Computed values

ScLiSeS (P3m1) (superlattice, 2/2 stacking) was studied in PET-MAD-S 1.6 (machine-learned potential), where its formation energy per atom equals -1.7 eV/atom.
Ga3SbPAs (Pm) (2 + 2 superlattice) was studied in DFT-PBE, where its formation energy per atom equals -0.3 eV/atom.
A two-dimensional crystal of indium(II) selenide was studied in DFT-r2SCAN (remark: doubtful: it includes the strain energy of another functional's geometry), where its formation energy per atom equals -0.7 eV/atom.
Within PET-OMat-S (machine-learned potential), NbWGe2Si2 (Cmmm) is found to have a formation energy per atom of -0.2 eV/atom.
TaBaO3 (Pm-3m) was studied in DFT-PBEsol, where its formation energy per atom equals -3.0 eV/atom.
Sr2Ba2TeSe3 (P4/mmm) (superlattice, 1/1 stacking) was studied in PET-OMat-S (machine-learned potential), where its formation energy per atom equals -1.9 eV/atom.
ZnCdMg2Se2S2 (Cm) (superlattice, 4/4 stacking) was studied in DFT-PBE (remark: doubtful: it includes the strain energy of another functional's geometry), where its formation energy per atom equals -0.9 eV/atom.
Nb2TiZrSi4 (Pmmm) (superlattice, 1/1 stacking) was studied in DFT-PBEsol (remark: doubtful: it includes the strain energy of another functional's geometry), where its formation energy per atom equals -0.5 eV/atom.
Within DFT-PBEsol, Ga3AlN2Sb2 (Cm) is found to have a formation energy per atom of -0.2 eV/atom.
WMoTa2CN (Pm) (superlattice, 1/1 stacking) was studied in DFT-PBEsol, where its formation energy per atom equals -0.5 eV/atom.
Within PET-OMat-S (machine-learned potential), MnCoPt2Pd2Ni2 (Pmmm) (2 + 2 superlattice) is found to have a formation energy per atom of -0.1 eV/atom.
Sn2ZrHfS6Se2 (P3m1) (superlattice, 2/2 stacking) was studied in rev-vdW-DF2 (remark: doubtful: it includes the strain energy of another functional's geometry), where its formation energy per atom equals -1.0 eV/atom.